| formula | space group | case | functional | result |
|---|---|---|---|---|
| monoclinic RbSnCl3 (100) | P21/m, monoclinic | t_film = 10.9 Å | PBEsol+D3(BJ) | E_vac − E_VBM 5.98 eV |
| monoclinic Zr3Ru2Si4 | C2/m, monoclinic | - | PET-MAD-S 1.6 (machine-learned potential) | E_f -0.90 eV/atom |
| Sc3MnC3 | Cmcm | (001) surface, 11.7 Å film | DFT (PBEsol) | specific surface energy 1.51 J m⁻² |
| orthorhombic W2Co4NiPt | Cmmm, orthorhombic | - | MACE-MPA-0 (machine-learned potential) | enthalpy of mixing ΔH_mix from the P4/mmm end members WCo2Pt and WCo2Ni 0.050 meV per atom |